Bi$_{2}$Si$_{3}$O$_{9}$ (P6$_{3}$/m), element: O, face: (0 0 1) | r2SCAN | surface V_O formation energy: 4.10 eV
Mo$_{2}$O$_{3}$ (molybdenum oxide) (R$\bar{3}$c), element: O, face: (0 1 2) | r2SCAN+U | surface V_O formation energy: 4.84 eV
Na$_{3}$Mn$_{2}$SbO$_{6}$ (C2/m) | r2SCAN | surface V_O formation energy: 3.06 eV
Zn$_{3}$Ta$_{2}$O$_{8}$ (zinc tantalum oxide) (C2/c) | r2SCAN | surface V_O formation energy: 4.71 eV